Simulation summary

Formula  System  Theory  Remark  Zero-point contribution to the adsorption energy of the reactant [eV]
(10-10) face of beta-Si3N4 carrying 4.5 NH2 and 4.5 NH groups per square nanometer  etch step (*N)3Si(NH2) + HCl(g) → (*N)3SiCl + NH3(g) (HCl replacing NH2), 1.32 nm² surface cell  r²SCAN+rVV10  a proton is already shared or passed in the adsorbed state  0.17